DFT results

* Ni replacing Si at the (011) twin boundary in C54-phase TiSi2, one solute atom per 1.13 nm², with a the shortest axis and c the longest: RPBE (remark: not checked against measurements) segregation energy from a substitutional site in bulk TiSi2 (negative if bound) (most stable site) -0.49 eV